First-principles data

Formula	Space group	Functional	Result
Y3Cu4Ge2Si2	#71	r2SCAN	field gradient Vzz (Cu) -1.82 ×10²¹ V/m²; field gradient's asymmetry (Cu) 0.53; quadrupole coupling size (Cu) 9.69 MHz; highest NQR line (Cu) 5.07 MHz; field gradient Vzz (Ge) 7.68 ×10²¹ V/m²; field gradient's asymmetry (Ge) 0.89
SrGa2Sn4	#65	r2SCAN	field gradient Vzz (Sr) 1.94 ×10²¹ V/m²; field gradient's asymmetry (Sr) 0.07; quadrupole coupling size (Sr) 14.3 MHz; highest NQR line (Sr) 2.39 MHz; field gradient Vzz (Ga) -1.47 ×10²¹ V/m²; field gradient's asymmetry (Ga) 0.61
Zr4C3P	P63/mmc	r2SCAN	field gradient Vzz (P) -1.46 ×10²¹ V/m²; field gradient's asymmetry (P) 0.00
Cu2MgO4	#227	r2SCAN	field gradient Vzz (Cu) -0.97 ×10²¹ V/m²; field gradient's asymmetry (Cu) 0.00; quadrupole coupling size (Cu) 5.18 MHz; highest NQR line (Cu) 2.59 MHz; field gradient Vzz (Mg) 0.00 ×10²¹ V/m²; field gradient Vzz (O) -1.66 ×10²¹ V/m²